PET-MAD-S 1.6+D3(BJ) (machine-learned potential) gives YSbI6 (R3, no. 146) a ΔH_f of -1.28 eV per atom. rev-vdW-DF2 gives InBN2 (Pmma, no. 51) a ΔH_f of -0.02 eV per atom. BLYP gives Ca3PbF8 (Pm-3m, no. 221) a ΔH_f of -3.64 eV per atom. PET-MAD-S 1.6 (machine-learned potential) gives PbSi3C2Ge2 (P3m1, no. 156) a ΔH_f of 0.26 eV per atom. PBE gives cubic CsCaCl3 a ΔH_f of -2.33 eV per atom. r2SCAN predicts that CdFeF4 (P4/mmm, no. 123) (remark: doubtful: it includes the strain energy of another functional's geometry) has a ΔH_f of -2.33 eV per atom. WC gives Pb4C3Ge (Amm2) (remark: doubtful: it includes the strain energy of another functional's geometry) a ΔH_f of 1.29 eV per atom. PET-OMat-S (machine-learned potential) gives Cu2GaAlSe4 (I-4, no. 82) a ΔH_f of -0.55 eV per atom. r2SCAN predicts that VZrS2Se2 (P3m1, no. 156) (remark: doubtful: it includes the strain energy of another functional's geometry) has a ΔH_f of -1.23 eV per atom. PBEsol gives AlAg (Pm-3m, no. 221) a ΔH_f of 0.00 eV per atom. TPSS predicts that MgGeSi (R3m, no. 160) (remark: doubtful: it includes the strain energy of another functional's geometry) has a ΔH_f of -0.02 eV per atom. PBE+U gives GdSmFe4Co13 (R3m, no. 160) a ΔH_f of -0.08 eV per atom.